DFT results

We ran LAK + Landauer transport on the Si-rich antiphase boundary on (1 1 1) with displacement vector 1/2[1 0 0] in fluorite CoSi2 (remark: the same calculation in r2SCAN missed its lab check on pure metals' clean boundaries) and found that its area-specific resistance is 0.933 fΩ m², its average reflection probability R is 43.3 % and its Landauer conductance per unit cross-sectional area is 0.4636 ×10¹⁵ S/m². We ran r2SCAN + Landauer transport on about 10 Å of melt-quenched TaN sandwiched between fcc Ir(111) contacts (minimum energy among 3 small samples, stack listed from the bottom, parallel close-packed rows, electrodes aligned with each other) (remark: this method missed its lab check on sharp joins of pure metals; a learned potential made the glass; the film is partly ordered) and found that its area-specific resistance is 6.48 fΩ m², its average reflection probability R is 92.5 % and its Landauer conductance per unit cross-sectional area is 0.1427 ×10¹⁵ S/m². When the asymmetric 40.5° grain boundary (5 -14 3)/(-5 -13 6) (Σ23) in fcc Rh is calculated with LAK + Landauer transport (remark: the same calculation in r2SCAN missed its lab check), the area-specific resistance is 0.411 fΩ m², the mean probability of electron backscattering into the (5 -14 3) grain for incidence from that grain is 49.6 %, the mean probability of electron backscattering into the (-5 -13 6) grain for incidence from that grain is 49.0 % and the Landauer conductance per unit cross-sectional area is 1.199 ×10¹⁵ S/m². We ran r2SCAN + Landauer transport on the Ti-terminated rock-salt TiN(111) / L12 Al3Sc(111) junction (listed from the bottom up, matched at 4:1 surface cells, strained by up to 1.8%, close-packed rows parallel) (remark: this method missed its lab check on sharp joins of pure metals; an idealized interface) and found that its area-specific resistance is 3.35 fΩ m², its mode-averaged reflection probability of electrons injected from the bottom TiN electrode is 83.7 %, its R̄ (incident from the upper Al3Sc) is 60.7 % and its Landauer conductance per unit cross-sectional area is 0.2155 ×10¹⁵ S/m². We ran r2SCAN + Landauer transport on about 20 Å of melt-quenched TaN sandwiched between fcc Cu(111) contacts (mean of 3 small samples, listed from the bottom up, close-packed rows parallel, the two leads aligned) (remark: this method missed its lab check on sharp joins of pure metals; a learned potential made the glass) and found that its area-specific resistance is 7.18 fΩ m². When the [001] symmetric tilt grain boundary Σ17(530) of fcc copper is calculated with r2SCAN + Landauer transport (remark: this method missed its lab check), the area-specific resistance is 0.137 fΩ m², the average reflection probability R is 13.7 % and the Landauer conductance per unit cross-sectional area is 1.002 ×10¹⁵ S/m². We ran PBEsol+SOC + Landauer transport on the Os-rich antiphase boundary formed on (2 1 0) between domains of CsCl-type OsAl displaced by 1/2[1 -1 1] (remark: the same calculation in r2SCAN missed its lab check on pure metals' clean boundaries; may not be converged) and found that its area-specific resistance is 1.93 fΩ m², its average reflection probability R is 70.5 % and its Landauer conductance per unit cross-sectional area is 0.3648 ×10¹⁵ S/m². We ran r2SCAN + Landauer transport on the Σ5 (310)[001] symmetric tilt grain boundary in CsCl-type NiAl (remark: this method missed its lab check on pure metals' clean boundaries) and found that its area-specific resistance is 0.574 fΩ m², its average reflection probability R is 36.5 % and its Landauer conductance per unit cross-sectional area is 0.6355 ×10¹⁵ S/m². When the Σ9 (114)[1-10] symmetric tilt grain boundary in rock-salt TiC is calculated with r2SCAN + Landauer transport (remark: this method missed its lab check on pure metals' clean boundaries), the area-specific resistance is 7.54 fΩ m², the average reflection probability R is 70.5 % and the Landauer conductance per unit cross-sectional area is 0.09355 ×10¹⁵ S/m². We ran LAK + Landauer transport on the HCP Ru (0001)/rock-salt TiN (001) (6 atomic planes)/HCP Ru (0001) stack (layers named in order from the bottom, domain matching 16:11:16 in surface cells, strain within 2.1%, close-packed rows offset in azimuth by 4° then 4° relative to the preceding layer) (remark: the same calculation in r2SCAN missed its lab check on sharp joins of pure metals; an idealized interface; a lower structure may exist) and found that its area-specific resistance is 2.09 fΩ m², its average reflection probability R is 78.0 % and its Landauer conductance per unit cross-sectional area is 0.3727 ×10¹⁵ S/m². We ran PBEsol + Landauer transport on the W-terminated WC-type WC(0001) / hcp Ru(0001) junction (layers listed bottom to top, 13:16 commensurate supercell, up to 1.5% strain, close-packed directions misaligned by 14° between successive crystals) (remark: the same calculation in r2SCAN missed its lab check on sharp joins of pure metals; an idealized interface) and found that its area-specific resistance is 4.92 fΩ m², its mode-averaged reflection probability of electrons injected from the bottom WC electrode is 40.1 %, its average probability that an electron coming from the upper Ru is reflected is 92.1 % and its Landauer conductance per unit cross-sectional area is 0.1344 ×10¹⁵ S/m². When the (22-41)[1-100] symmetric tilt grain boundary in hcp Re is calculated with r2SCAN + Landauer transport (remark: this method missed its lab check; a lower structure may exist), the area-specific resistance is 0.947 fΩ m², the average reflection probability R is 51.5 % and the Landauer conductance per unit cross-sectional area is 0.5444 ×10¹⁵ S/m². We ran r2SCAN + Landauer transport on the Σ31 (51-60)[0001] symmetric tilt grain boundary in hcp Ru (remark: this method missed its lab check; a lower structure may exist; may not be converged) and found that its area-specific resistance is 0.682 fΩ m², its average reflection probability R is 49.5 % and its Landauer conductance per unit cross-sectional area is 0.7267 ×10¹⁵ S/m². We ran r2SCAN + Landauer transport on the [1-10] asymmetric tilt boundary Σ3(11-1)/(-1-15) in BCC Ta (remark: this method missed its lab check; may not be converged) and found that its area-specific resistance is 0.476 fΩ m², its mean probability of electron backscattering into the (11-1) grain for incidence from that grain is 44.5 %, its mean probability of electron backscattering into the (-1-15) grain for incidence from that grain is 46.1 % and its Landauer conductance per unit cross-sectional area is 0.9506 ×10¹⁵ S/m². We ran LAK + Landauer transport on the W-W contact between bcc (001) faces with interfacial N at 8.3 at/nm² (bottom-to-top order, close-packed directions parallel) (remark: the same calculation in r2SCAN missed its lab check on sharp joins of pure metals; an idealized interface) and found that its area-specific resistance is 1.30 fΩ m², its average reflection probability R is 50.2 % and its Landauer conductance per unit cross-sectional area is 0.3860 ×10¹⁵ S/m². We ran PBEsol+SOC + Landauer transport on the W(110)/Cu(111) (bcc/fcc) contact with an interlayer of 7 F atoms per nm² (layers listed bottom to top, 14:18 commensurate supercell, up to 1.3% strain, close-packed directions misaligned by 6° between successive crystals) (remark: the same calculation in r2SCAN missed its lab check on sharp joins of pure metals; an idealized interface; a lower structure may exist) and found that its area-specific resistance is 2.24 fΩ m², its mean reflection coefficient for electrons arriving from the bottom W layer is 60.3 %, its average probability that an electron coming from the upper Cu is reflected is 73.3 % and its Landauer conductance per unit cross-sectional area is 0.2976 ×10¹⁵ S/m².